compound; system; functional; remark; log10 of the forward rate constant from the adsorbed state (s⁻¹) at 250 °C
dried a-SiO₂ substrate with strained Si exposed at the surface and free OH at 1.4 groups/nm²; "reaction [C6H5N]H* + HfCl4 → [C6H5N]HfCl3* + HCl at a full inhibitor layer of aniline (bound by aniline → C6H6N* + H*; 1.4 per nm²), 1.45 nm² supercell, gas pressure 10 Pa"; transition-state theory on rev-vdW-DF2//r²SCAN+rVV10; "not checked against measurements; from a constrained structure, not a true saddle; one patch of a glass that a learned potential made; the slab has a lower form; with estimated vibrations"; -0.3